Crystal & Case & Method & Remark & Result \\
\hline
a-In–Ga–Zn–O with cation ratio In:Ga:Zn = 3:2:1 & O atom (bonded to 1 In, 1 Ga and 1 Zn at 1.87 to 2.09 Å), pristine structure from quench run 6 & r2SCAN & such values missed their lab check; a learned potential made the glass & C_Q (e²qQ/h) of ¹⁷O 6.15 MHz; quadrupolar asymmetry 0.18 \\
amorphous InGaO_x (In/Ga = 2/1) & O atom (bonded to 2 In and 1 Ga; 1.64 Å from the defect) at interstitial H (charge +1; as a hydroxyl; nearest metals Ga at 2.3 Å, In at 2.4 Å, Ga at 2.6 Å, In at 3.0 Å and In at 3.4 Å) & LAK on r2SCAN geometries & such values missed their lab check; a learned potential made the glass; the sign means little, as η is near 1 & C_Q (e²qQ/h) of ¹⁷O 2.30 MHz \\